{"compound": "MgPd₅Zn₂", "space_group": "I4/mmm, no. 139", "method": "r2SCAN meta-GGA", "density of states within about 0.2 eV of the Fermi level [states/eV per atom]": 0.205}
{"compound": "Au₄Sn₂Bi₃", "space_group": "C2/m, no. 12", "method": "MS-B86bl", "density of states within about 0.2 eV of the Fermi level [states/eV per atom]": 0.470}
{"compound": "Zr₂PtSi₂", "space_group": "Immm, no. 71", "method": "r2SCAN+SOC", "remark": "doubtful: it includes the strain energy of another functional's geometry", "formation energy [eV/atom]": -1.1}
{"compound": "BaCaZnIn (110) surface", "space_group": "F4̄3m, no. 216", "system": "t_film = 8.3 Å", "method": "HSE06 hybrid DFT", "work function [eV]": 3.0}
{"compound": "Ca₂PbI₆", "space_group": "P3̄1m, no. 162", "method": "r2SCAN meta-GGA", "hole mass (harmonic mean over directions) [m_e]": 2.599}
{"compound": "Ti3Co2Al3", "space_group": "P-62m", "method": "HISS", "density of states within about 0.4 eV of the Fermi level [states/eV per atom]": 0.216}
{"compound": "In₃Se₄", "space_group": "R3̄m, no. 166", "system": "two-dimensional (2D) nanosheet, 1-layer", "method": "rVV10", "cleavage energy [J/m2]": 0.4}
{"compound": "Sc5GeS5", "space_group": "C2/m", "system": "(010) surface, 7.8 Å film", "method": "r2SCAN meta-GGA", "density of states within about 0.2 eV of the Fermi level [states/eV per atom]": 0.316}
{"compound": "Pb₄CdS₃Se₂ (112̄0) surface", "space_group": "R3m, no. 160", "system": "t_film = 8.3 Å", "method": "DFT-LDA", "electron affinity [eV]": 3.7}
{"compound": "AgGa₆Sn", "space_group": "P4/mmm, no. 123", "system": "neutral missing gallium atom (next to 2 Ag, 8 Ga and 2 Sn), 32-atom supercell, elemental reference states", "method": "DFT (PBEsol)", "remark": "doubtful", "formation energy [eV]": 0.3}
{"compound": "La₂Au₄ZnGa₃", "space_group": "P4̄m2, no. 115", "method": "vdW-DF3-opt1", "density of states within about 0.4 eV of the Fermi level [states/eV per atom]": 0.593}
{"compound": "NbTi₃O₈", "space_group": "Pmm2, no. 25", "system": "neutral niobium on the titanium site (site 3 of 3), 24-atom supercell", "method": "PBEsol+DMFT", "largest lasting moment of a d shell in the paramagnet [μB]": 0.481, "largest instantaneous moment of a d shell [μB]": 1.454}